Calculated properties

one Cl atom replacing one O atom in amorphous In-Ga-Zn oxide (In:Ga:Zn atomic ratio 1:4:1), O site, first coordination shell in the undefected structure: 2 Ga (1.83, 1.87 Å) + 1 In (2.25 Å) | r2SCAN (remark: a learned potential made the glass; not checked against measurements; one site in one model) | energy of reaction of ½Cl₂ with the oxygen vacancy of charge 0 to give a filled site of charge +1 (Fermi level at the bottom of the conduction band, negative if energetically favourable) -2.47 eV | energy of reaction of ½Cl₂ with the oxygen vacancy of charge +2 to give a filled site of charge +1 (Fermi level at the bottom of the conduction band, negative if energetically favourable) -2.82 eV
F on O's site in amorphous In-Ga-Zn oxide (In:Ga:Zn = 2:1:3), at an O site originally bonded to Ga at 1.78 Å, Zn at 1.88 Å, Zn at 1.97 Å | HSE06 (remark: a learned potential made the glass; not checked against measurements; one site in one model) | energy of reaction of ½F₂ with the oxygen vacancy of charge 0 to give a filled site of charge +1 (Fermi level at the bottom of the conduction band, negative if energetically favourable) -4.22 eV | energy of reaction of ½F₂ with the oxygen vacancy of charge +2 to give a filled site of charge +1 (Fermi level at the bottom of the conduction band, negative if energetically favourable) -4.52 eV